DFT results

two-atom system of uncharged Ne and Rb in free space, lowest electronic state found, head-on collision, by centre-of-mass energy | scalar-relativistic Hartree-Fock (remark: not checked against measurements) | distance of closest approach at 1000 eV: 0.4574 angstrom | distance of closest approach at 3000 eV: 0.2987 angstrom
two-atom system of uncharged S and Hf in free space, lowest electronic state found, head-on collision, by centre-of-mass energy | scalar-relativistic ωB97M-V (remark: not checked against measurements; lacks spin-orbit coupling, which matters here) | distance of closest approach at 1 eV: 1.660 angstrom | distance of closest approach at 3 eV: 1.615 angstrom | distance of closest approach at 10 eV: 1.498 angstrom | distance of closest approach at 30 eV: 1.315 angstrom | distance of closest approach at 100 eV: 1.046 angstrom | distance of closest approach at 300 eV: 0.810 angstrom
an isolated pair of neutral P and Hf atoms, lowest electronic state found, head-on collision, by centre-of-mass energy | scalar-relativistic MP2 (remark: not checked against measurements; lacks spin-orbit coupling, which matters here) | distance of closest approach at 1 eV: 1.725 angstrom | distance of closest approach at 3 eV: 1.666 angstrom | distance of closest approach at 10 eV: 1.517 angstrom | distance of closest approach at 100 eV: 1.038 angstrom | distance of closest approach at 300 eV: 0.801 angstrom
two-atom system of uncharged Si and Cl in free space, lowest electronic state found, head-on collision, by centre-of-mass energy | scalar-relativistic ωB97M-V (remark: not checked against measurements) | distance of closest approach at 1 eV: 1.543 angstrom | distance of closest approach at 3 eV: 1.488 angstrom | distance of closest approach at 10 eV: 1.363 angstrom | distance of closest approach at 30 eV: 1.180 angstrom | distance of closest approach at 100 eV: 0.904 angstrom | distance of closest approach at 300 eV: 0.636 angstrom
two-atom system of uncharged Mn and Co in free space, lowest electronic state found, head-on collision, by centre-of-mass energy | scalar-relativistic r2SCAN (remark: not checked against measurements; r2SCAN's free Co atom has a configuration that isn't the lowest in CCSD(T)) | distance of closest approach at 1 eV: 1.638 angstrom | distance of closest approach at 3 eV: 1.504 angstrom | distance of closest approach at 10 eV: 1.318 angstrom | distance of closest approach at 30 eV: 1.118 angstrom | distance of closest approach at 100 eV: 0.903 angstrom | distance of closest approach at 300 eV: 0.703 angstrom
an isolated pair of neutral Be and Cd atoms, lowest electronic state found, head-on collision, by centre-of-mass energy | scalar-relativistic Hartree-Fock (remark: not checked against measurements) | distance of closest approach at 1 eV: 2.146 angstrom | distance of closest approach at 3 eV: 1.804 angstrom | distance of closest approach at 10 eV: 1.393 angstrom | distance of closest approach at 30 eV: 1.071 angstrom | distance of closest approach at 100 eV: 0.794 angstrom | distance of closest approach at 300 eV: 0.569 angstrom
an isolated pair of neutral O and Ne atoms, lowest electronic state found, head-on collision, by centre-of-mass energy | scalar-relativistic r2SCAN (remark: not checked against measurements) | distance of closest approach at 1000 eV: 0.2802 angstrom | distance of closest approach at 3000 eV: 0.1554 angstrom
an isolated pair of neutral Be and As atoms, lowest electronic state found, head-on collision, by centre-of-mass energy | scalar-relativistic MP2 (remark: not checked against measurements) | distance of closest approach at 1 eV: 1.608 angstrom | distance of closest approach at 3 eV: 1.487 angstrom | distance of closest approach at 10 eV: 1.260 angstrom | distance of closest approach at 30 eV: 0.990 angstrom | distance of closest approach at 100 eV: 0.707 angstrom | distance of closest approach at 300 eV: 0.506 angstrom
two-atom system of uncharged S and Ar in free space, lowest electronic state found, head-on collision, by centre-of-mass energy | scalar-relativistic PBE0 (remark: not checked against measurements) | distance of closest approach at 1000 eV: 0.4396 angstrom | distance of closest approach at 3000 eV: 0.2778 angstrom
an isolated pair of neutral N and Rh atoms, lowest electronic state found, head-on collision, by centre-of-mass energy | scalar-relativistic LDA (remark: not checked against measurements) | distance of closest approach at 1 eV: 1.230 angstrom | distance of closest approach at 3 eV: 1.197 angstrom | distance of closest approach at 10 eV: 1.113 angstrom | distance of closest approach at 30 eV: 0.983 angstrom | distance of closest approach at 100 eV: 0.801 angstrom | distance of closest approach at 300 eV: 0.626 angstrom
two-atom system of uncharged H and S in free space, lowest electronic state found, head-on collision, by centre-of-mass energy | scalar-relativistic CCSD(T) (remark: not checked against measurements) | distance of closest approach at 1 eV: 0.937 angstrom | distance of closest approach at 3 eV: 0.886 angstrom | distance of closest approach at 10 eV: 0.774 angstrom | distance of closest approach at 30 eV: 0.618 angstrom | distance of closest approach at 100 eV: 0.4106 angstrom | distance of closest approach at 300 eV: 0.2358 angstrom
two-atom system of uncharged V and Mn in free space, lowest electronic state found, head-on collision, by centre-of-mass energy | scalar-relativistic ωB97M-V (remark: not checked against measurements) | distance of closest approach at 1 eV: 1.593 angstrom | distance of closest approach at 3 eV: 1.414 angstrom | distance of closest approach at 10 eV: 1.240 angstrom | distance of closest approach at 30 eV: 1.077 angstrom | distance of closest approach at 100 eV: 0.871 angstrom | distance of closest approach at 300 eV: 0.687 angstrom
two-atom system of uncharged Ag and La in free space, lowest electronic state found, head-on collision, by centre-of-mass energy | scalar-relativistic MP2 (remark: not checked against measurements) | distance of closest approach at 1 eV: 2.093 angstrom | distance of closest approach at 100 eV: 1.219 angstrom | distance of closest approach at 300 eV: 0.981 angstrom | distance of closest approach at 1000 eV: 0.727 angstrom
two-atom system of uncharged Ar and K in free space, lowest electronic state found, head-on collision, by centre-of-mass energy | scalar-relativistic r2SCAN (remark: not checked against measurements) | distance of closest approach at 1000 eV: 0.462 angstrom | distance of closest approach at 3000 eV: 0.2987 angstrom
two-atom system of uncharged Cl and K in free space, lowest electronic state found, head-on collision, by centre-of-mass energy | scalar-relativistic Hartree-Fock (remark: not checked against measurements) | distance of closest approach at 1000 eV: 0.4542 angstrom | distance of closest approach at 3000 eV: 0.2931 angstrom
an isolated pair of neutral Zn and Cs atoms, lowest electronic state found, head-on collision, by centre-of-mass energy | scalar-relativistic LDA (remark: not checked against measurements) | distance of closest approach at 1000 eV: 0.649 angstrom | distance of closest approach at 3000 eV: 0.462 angstrom